Calculated properties

Task: estimate the DFT-r2SCAN result for a HfOsGe(10-11) slab (#189).
Answer: WF 3.97 eV

Q: What does r²SCAN+rVV10 give for the (1 1 0) face of CdI2 (cadmium iodide) (#122)?
A: The specific surface energy is 0.27 J/m².

Q: What does DFT-r2SCAN give for the (102) surface of La2MoO6 (I-42m)?
A: The specific surface energy is 0.66 J/m².

Task: estimate the DFT-HSE06 result for ordered Mg0.2Zn0.8Te (#82).
Answer: calculated Eg 2.50 eV

Q: What does DFT-r2SCAN give for a Ti3GaN(1 3 0) slab (#63)?
A: The F adsorption energy (r2SCAN) is -2.735 eV.

Task: estimate the DFT-r2SCAN result for La3Ni3Si7 (#38).
Answer: E_f -0.77 eV/atom

Q: What does DFT-r2SCAN give for interstitial H in Nb3Au (Pm-3n)?
A: The binding energy of a single interstitial H atom is 0.26 eV, the relaxation volume of one H interstitial is 2.7 Å3 and the change in total magnetic moment of the cell on adding one H atom is -1.54 μB.

Task: estimate the a search for surface states (r²SCAN) result for InTa3O9 (P21/m).
Answer: calculated extent of unoccupied surface states into the band gap 0.00 eV, calculated extent of occupied surface states into the band gap 0.66 eV and calculated part of the energy gap Eg taken up by surface states 0.66 eV

Q: What does r²SCAN, against HSE06's band edges give for V on Sc's site in Sc2TiO5 (Cmc21)?
A: The donor depth below Ec is 1.78 eV and the deepest defect transition level, from the nearer of the VBM and CBM is 2.35 eV.

Q: What does DFT-r2SCAN give for a Zr4GaC2(0 2 3) slab (#63)?
A: The specific surface energy is 1.96 J/m².

Task: estimate the DFT-r2SCAN result for Pt3Cu3Al2 (#47).
Answer: D_calc 12.84 g cm⁻³, ΔE vs. competing phases 35 meV per atom, cohesive energy (E_coh) 5.11 eV/atom and electronic density of states at the Fermi level N(EF) 0.22 per eV per atom

Q: What does DFT-r2SCAN give for Ba3BiN (P63/mmc)?
A: The D_calc is 6.13 g cm⁻³, the ΔE vs. competing phases is -136 meV per atom and the cohesive energy (E_coh) is 3.68 eV/atom.

Q: What does DFT-r2SCAN give for Hf2Zr8MnBi5 (#97)?
A: The proportion of the equilibrium crystal habit covered by {001} faces is 1.6 %.

Task: estimate the r²SCAN+D4 result for Bi3SbS6 (#11).
Answer: D_calc 6.22 g cm⁻³ and ΔE vs. competing phases 2 meV per atom

Task: estimate the DFT-r2SCAN result for NbSi (#62).
Answer: mean atomic volume 15.4 Å³ per atom

Task: estimate the DFT-r2SCAN result for the (102) surface of SrZn (Pnma).
Answer: WF 2.76 eV